DFT results

[GGA-PBE] Co2RhAl3 in P-3m1: energy of mixing ΔE_mix (reference states: CoAl and RhAl, both in space group Pm-3m) = 21.21 meV/atom